DFT results

Within r²SCAN, triclinic AgAlAsP₃Si₂ (P1, triclinic) is found to have a net moment of 0.00 μB per atom. hexagonal CuPS (P6₁, hexagonal) was studied in r2SCAN+rVV10, where its net moment equals 0.00 μB per atom. Within r2SCAN+rVV10, rhombohedral O₃PdZn (R-3, rhombohedral) is found to have a net moment of 0.00 μB per atom. triclinic CaLaP₃S₁₂SiSn₂ (P1, triclinic) was studied in SCAN, where its net moment equals 0.00 μB per atom. Within r²SCAN, tetragonal Au₂SiTe₄Zn (I-42m, tetragonal) is found to have a net moment of 0.00 μB per atom. BiSn4PTe4 (R3m) was studied in r²SCAN, where its net moment equals 0.00 μB per atom. Mg2Hg (P4/nmm) was studied in r²SCAN, where its net moment equals 0.00 μB per atom. Within r²SCAN, RbTi4Ge4Te4 (Cmmm) is found to have a net moment of 0.00 μB per atom. Within r2SCAN+rVV10, Cu4Sn (R-3m) is found to have a net moment of 0.00 μB per atom. Ta9RhSb2 (P-3c1) was studied in r2SCAN+rVV10, where its net moment equals 0.00 μB per atom. Within rev-vdW-DF2, orthorhombic NaSn (Cmcm, orthorhombic) is found to have a net moment of 0.00 μB per atom. Ba5Pd4Cu4 (Pmma) was studied in r2SCAN+rVV10, where its net moment equals 0.00 μB per atom. Si2Te3 (C2/m) was studied in r²SCAN, where its net moment equals 0.00 μB per atom. Within r²SCAN, cubic N₄NbZr₃ (Pm-3m, cubic) is found to have a net moment of 0.00 μB per atom. Within HSE06, TiTaIrPtGe2 (R3m) is found to have a net moment of 0.00 μB per atom. Within r2SCAN+rVV10, hexagonal cesium magnesium iodide (CsMgI₃) (P6₃/mmc, hexagonal) is found to have a net moment of 0.00 μB per atom.